Simulation summary

At the RPBE//r2SCAN+rVV10 level, the etch step Cl(g) → Cl (on the site's own Si), with none of the surface's bonds parted (the first reaction of Cl• near the Si-Si back bond of (*Si)3SiCl) on Si(111) covered by 1 ML H (one per top Si atom) (1.15 nm² cell) (remark: r2SCAN+rVV10 missed its lab check on barriers; a barrierless path may exist; another bond may react more easily; its electronic state is in doubt; semilocal DFT tends to lower or remove radicals' barriers; the etchant has already bound at the start; the saddle covers only part of the step; the saddle may be that of another motion) shows a reverse barrier of 0.13 eV.